O-vacancy defect near the interface between SiO2 and Ge(001), a-SiO2 side, 2.8 Å from interface 2, site with 2 Si nearest neighbors; DFT-HSE06 (remark: one site in one model; one charge is only metastable; not converged with the cell's size; this method missed its lab check); energy of the +2/+1 charge transition level above the valence-band maximum of germanium -0.28 eV; depth of the (+2/+1) transition level below the Ge conduction band edge 0.95 eV; Et − Ev (+2/+1), a-SiO2 3.40 eV; separation between the amorphous SiO2 conduction-band edge and the +2/+1 trap level, EC − Et 4.07 eV; energy of the +2/0 charge transition level above the valence-band maximum of germanium -1.04 eV; depth of the (+2/0) transition level below the Ge conduction band edge 1.71 eV
H interstitial near the Ge(001) interface with GeO2, interface 2, 2.5 Å deep in Ge, 1 bonded O neighbours when charged +1, 1 bonded Ge when charged -1; DFT-HSE06 (remark: one site in one model; a metastable level; includes a wider rearrangement of the stack; this method missed its lab check); energy of the 0/-1 charge transition level above the valence-band maximum of germanium 0.14 eV; depth of the (0/-1) transition level below the Ge conduction band edge 0.52 eV; Et − Ev (0/-1), a-GeO2 3.32 eV; separation between the amorphous GeO2 conduction-band edge and the 0/-1 trap level, EC − Et 1.86 eV
O-vacancy defect near the interface between Al2O3 and Ge(001), d = 0.4 Å from interface 1 (upper Ge(001)/a-Al2O3 interface) into amorphous Al2O3; DFT-HSE06 (remark: one site in one model; one charge is only metastable; includes a wider rearrangement of the stack; the carrier is trapped on other atoms nearby; its rebonding leaves an atom further out short of a bond; this method missed its lab check); energy of the 0/-1 charge transition level above the valence-band maximum of germanium 1.17 eV; energy of the 0/-2 charge transition level above the valence-band maximum of germanium 0.88 eV